Computed values

Br₃ClKOV (space group P1, #1) / DSH / computed direct gap E_g,dir: 3.594 eV
ordered Mg₀.₂₅Cd₀.₇₅S (space group R3m, #160) / hybrid DFT (HSE06) / computed bandgap: 2.44 eV
Cu₃HfS₄ (space group P-43m, #215), in the HfAg₃S₄ lattice / SCAN / computed bandgap: 0.00 eV
Au₂HgPt (space group Cmm2, #35) / hybrid DFT (HSE06) / electronic DOS in a window of about ±0.4 eV centered on the Fermi energy: 0.256 states/eV per atom
A15 Cr3Pt (space group Pm-3n) / PET-MAD-S 1.6 (machine-learned potential) / min. optical phonon freq. at Γ (imag. as negative): 36.21 cm⁻¹
RhNiCu6 (space group P4/mmm) / DFT (r2SCAN) / electronic DOS in a window of about ±0.2 eV centered on the Fermi energy: 0.697 states/eV per atom
CaGeIn (space group P3m1, #156) / PET-OMAD-S (machine-learned potential) (remark: without LO-TO splitting) / highest Γ-point phonon frequency: 200 cm⁻¹
Se₃Y₂ (space group Fddd, #70) / SOGGA11 / computed bandgap: 1.61 eV
ordered Hg₀.₆Mg₀.₄Se (space group R3m, #160) / r2SCANh / computed direct gap E_g,dir: 0.628 eV
O₆SnSrTe (space group P312, #149) / PET-OMat-S (machine-learned potential) (remark: without LO-TO splitting) / highest Γ-point phonon frequency: 647 cm⁻¹
C₂CoSc (space group Amm2, #38) / N12-SX / computed bandgap: 0.00 eV
As₂NaO₇Y (space group C2, #5), -1% axial strain in the [100] direction / DFT (r2SCAN) / volume: 14.3 Å^3/atom